DFT results

Crystal; Space group; Case; Functional; Result
AlSiTe; R-3m; -; r2SCAN+rVV10; "unit cell dimension a 3.994 Å; volumetric mass density 3.723 g cm⁻³; mean NN distance 2.498 Å; shortest bond length from Te to its first coordination sphere 2.645 Å; maximum first-shell Te–neighbour separation r_max 2.645 Å"
NbTe2Br2; P-1; keeping the NbSe2Br2 lattice; rev-vdW-DF2; calculated smallest direct gap 0.332 eV